First-principles data

## S3 Sb1 Y1 (space group #11)
r2SCAN+SOC results
mean atomic volume: 23 Å³ per atom